{"compound": "zinc-blende boron monophosphide", "system": "Sb_P defect, neutral, 1e20 defects/cm³", "method": "HSE06 (partly with r2SCAN force constants) + T-matrix and Boltzmann transport", "remark": "the same calculation in r2SCAN missed its lab check", "mean phonon-defect scattering rate at 1.5 THz (mass perturbation only) [ns⁻¹]": 0.34, "mean phonon-defect scattering rate at 2 THz (mass perturbation only) [ns⁻¹]": 1.3, "mean phonon-defect scattering rate at 3 THz (mass perturbation only) [ns⁻¹]": 11, "mean phonon-defect scattering rate at 4 THz (mass perturbation only) [ns⁻¹]": 100, "mean phonon-defect scattering rate at 6 THz (mass perturbation only) [ns⁻¹]": 170, "mean phonon-defect scattering rate at 8 THz (mass perturbation only) [ns⁻¹]": 80}
{"compound": "a-InGaZnO₄ (low density, 5.53 g/cc)", "system": "O atom (bonded to 1 In and 2 Ga; 2.76 Å from the defect) at an O vacancy (charge 0; the missing O was bonded to 2 In, 1 Ga and 1 Zn; nearest metals Ga at 1.4 Å, Zn at 1.6 Å, In at 2.5 Å, In at 2.9 Å and Ga at 3.1 Å)", "method": "HSE06 on r2SCAN geometries", "remark": "such values missed their lab check; a learned potential made the glass", "¹⁷O C_Q [MHz]": 5.82}